Simulation summary

| Compound | Symmetry | System | Method | Remark | Result |
|---|---|---|---|---|---|
| As2Se3 | C2/m | gold interstitial (Au_i), at the chemical-potential limit giving the lowest formation energy, Δμ(Au) = -0.06 eV (elemental reference) | r²SCAN+rVV10 with HSE06 band edges | a lower state may be missing; the defect may not keep this charge in a larger cell; not checked against measurements | formation energy with Fermi level at valence band top (charge +2) 0.89 eV |
| decomposition of surface-bound HCHO to surface-bound CH2 and O on Rh(111) with 9.9 coadsorbed CO per nm² | - | lateral cell area: 1.01 nm² | rev-vdW-DF2 | not checked against measurements | reaction energy (each species adsorbed separately) 0.37 eV |
| GaN | P6_3mc | ordered Al-for-Ga substitution (1 per 8 Ga sites), wurtzite phase, neutral Ga7AlN8 cell with P3m1 symmetry, under uniaxial tensile stress in the [0001] direction | r²SCAN | - | volume change (at 13.4% tensile strain) 10.6 %; volume change (at 15% tensile strain) 12.3 %; volume change (at 17.5% tensile strain) 15.9 % |
| a-InGaZnO (In:Ga:Zn = 1:3:2) | - | O atom (of a hydroxyl; neighbours Ga at 1.88 Å (which has 5 O), In at 2.59 Å (6 O); H at 0.968 Å; 0.97 Å from the defect) at interstitial H (charge +1; as a hydroxyl; nearest metals Ga at 2.4 Å, Zn at 2.6 Å, In at 3.0 Å, Ga at 3.1 Å and Zn at 3.3 Å) | r²SCAN | such values missed their lab check; a learned potential made the glass; the sign means little, as η is near 1 | quadrupole coupling C_Q of ¹⁷O 7.32 MHz; field-gradient asymmetry η 0.86 |
| Al-doped W(100) (one substitutional dopant, site 1.5 Å below the surface) | - | - | RPBE on rescaled rev-vdW-DF2 geometries | the same calculation in rev-vdW-DF2 missed its lab check on pure metals | substitution energy (Al taken from solid Al, W returned to solid W) 0.40 eV; segregation energy (from the like site 4.6 Å deep, negative if this site is favored) -0.06 eV |
| a-InGaZnO (In:Ga:Zn = 3:1:1) | - | O atom (bonded to 3 In; 3.73 Å from the defect) at interstitial H (charge +1; as a hydroxyl; nearest metals In at 2.6 Å, Ga at 2.7 Å, In at 2.7 Å, In at 2.9 Å and In at 3.0 Å) | HSE06 on r²SCAN geometries | such values missed their lab check; a learned potential made the glass | quadrupole coupling C_Q of ¹⁷O -3.98 MHz |
| wurtzite-phase Zn0.67Mg0.33O (0001) layer between two grounded Ta-terminated TaC (111) contacts | - | monodomain ordered-alloy slab of 8 cation planes, minority cations forming zigzag chains, NaCl-structure TaC strained to be commensurate with the slab | r²SCAN+rVV10 | this method missed its lab check; an interface reacted; a band edge is near the Fermi level in r2SCAN+rVV10, so carriers may spill into the film; includes any change in the interface's bonding | change in the electron barrier on polarization switching (pointing away from the electrode minus toward it) 0.30 eV; effective screening length 0.017 Å |
| a-InGaZnO (In:Ga:Zn = 1:1:2) | - | In atom (bonded to 6 O at 2.07 to 2.27 Å), defect-free, melt-quenched sample 8 | r²SCAN | such values missed their lab check, which had only other elements; a learned potential made the glass | quadrupole coupling C_Q of ¹¹⁵In -159 MHz; field-gradient asymmetry η 0.85 |
| Ru(Me-amd)2(CO)2 adsorbed on Ru(10-15) precovered with 23.6 B per nm² | - | 1.69 nm² cell, Me-amd: N,N'-dimethylacetamidinate | rev-vdW-DF2 | this method missed its lab check on clean surfaces; an adsorbed state may be short-lived; the search may have missed a lower arrangement of the layer; the clean surface was searched harder than the layer; it binds differently on the clean surface | change in adsorption energy from the clean surface (positive if weaker) 2.15 eV |
| H-occupied O vacancy in amorphous In-Sb oxide with In:Sb = 5:1 | - | site average | HISS | a learned potential made the glass; not checked against measurements; in r2SCAN it would probably ionise first at some sites | lowest single-hop barrier (charge +1, from H on metal to a hydroxyl) 1.10 eV; lowest single-hop barrier (charge +1, H moves among the metals) 1.90 eV |
| gaseous Mo(PhMe)2 | - | - | ωB97X-D3(BJ) | - | dipole moment 0.47 D |
| unsupported 6-cation-layer (001) slab cleaved from ferroelectric o-Hf0.5Zr0.5O2 (Pca21) | - | after uptake of 1 HF on each of the two surfaces of a 26 Å² cell, polar axis [001], Hf and Zr occupying alternate planes, face polarity assigned from the original cut | r²SCAN+rVV10 | not checked against measurements; the film left that phase as it relaxed, and what it became depends on the search | change from the bulk in the spacing between cation layers 1 and 2 (counted from the polarization's positive face) 4.0 %; change from the bulk in the spacing between cation layers 2 and 3 (counted from the polarization's positive face) 4.2 %; change from the bulk in the spacing between cation layers 3 and 4 (counted from the polarization's positive face) 4.2 %; change from the bulk in the spacing between cation layers 4 and 5 (counted from the polarization's positive face) 4.2 %; change from the bulk in the spacing between cation layers 5 and 6 (counted from the polarization's positive face) 4.3 % |